Computed values

Calculations on LiFeO3 (R-3) with MACE-MPA-0+D3(BJ) (machine-learned potential) yield an arithmetic mean of the Voigt and Reuss shear moduli of 25.44 GPa, a Young's modulus (Voigt–Reuss–Hill average) of 69.05 GPa, a Hill-averaged Poisson ratio of 0.357, a speed of sound (longitudinal, polycrystalline) of 5.512 km/s, an aggregate shear-wave velocity V_S of 2.598 km/s and a Debye temperature from elastic wave velocities of 407.3 K.
Calculations on PNO2F6 (C2/m) with rVV10 yield an arithmetic mean of the Voigt and Reuss shear moduli of 8.91 GPa, a Young's modulus (Voigt–Reuss–Hill average) of 23.25 GPa and a Hill-averaged Poisson ratio of 0.305.
With LDA, we obtain for K2Li2SeTe (P4mm) an arithmetic mean of the Voigt and Reuss shear moduli of 15.76 GPa, a Young's modulus (Voigt–Reuss–Hill average) of 39.58 GPa, an elastic stiffness constant C11 of 52.94 GPa, an elastic stiffness constant C12 of 10.61 GPa and an elastic stiffness constant C13 of 18.65 GPa.
Calculations on AgHg2AlSe3S (Cm) with GGA-PBEsol yield an arithmetic mean of the Voigt and Reuss shear moduli of 16.50 GPa, a Young's modulus (Voigt–Reuss–Hill average) of 45.10 GPa, a Hill-averaged Poisson ratio of 0.367, a speed of sound (longitudinal, polycrystalline) of 3.455 km/s, an aggregate shear-wave velocity V_S of 1.585 km/s and a Debye temperature from elastic wave velocities of 180.8 K.